DFT (r2SCAN) predicts that Ti<sub>2</sub>V<sub>2</sub>ZnAlC<sub>2</sub> (space group Imm2) has a formation energy per atom of -0.64 eV atom⁻¹.